Computed values

We ran rev-vdW-DF2 on the band of the symmetric Mo-Cl stretch of Cl bonded to Mo (mixed with the Mo-S stretch of SH bonded to Mo; one mode per cell) at the reacting site after the step O-MoCl4* + H2S → O-MoCl3(SH)* + HCl (earlier: MoCl5 binds at O-H and loses Cl as HCl) on low-cristobalite SiO₂(101) (single-silanol coverage: 4.9 nm⁻²) (1.6 nm² cell) (remark: not checked against measurements; the product may have lower forms) and found that its IR band intensity per simulation cell (electric field along the surface normal) is 14 km/mol.